Compound & Case & Theory & Remark & Barrier to hop into a neighbouring Ir vacancy [eV] \\
\hline
amorphous Ir₄₅Ta₅₅ with one Ir atom replaced by In & average over sites & r2SCAN & not checked against measurements; a learned potential made the glass; some hops end in hardly any well; only 2 sites gave a value; sites were chosen for an easy hop of the host's atom & 0.43 \\